HSE06 gives a sulfur atom occupying a nitrogen lattice site (S<sub>N</sub>) in silicon carbodiimide nitride (Si<sub>2</sub>CN<sub>4</sub>) (No. 41) (8b site, CN = 1 (C), d<sub>avg</sub> = 1.21 Å) a distance from the S atom to its nearest neighbour, C (charge -2) of 1.81 Å and a displacement of the S atom from the lattice site (charge -2) of 0.42 Å.